Calculated properties

the NdSbTe(001) surface [P4/nmm] (9.2 Å film) was studied in r2SCAN (remark: doubtful), where its vacuum work function equals 5.27 eV.

Within HSE12s, the ScHfAu₄(010) surface [C2/m] (3.5 Å film) is found to have a vacuum work function of 4.25 eV.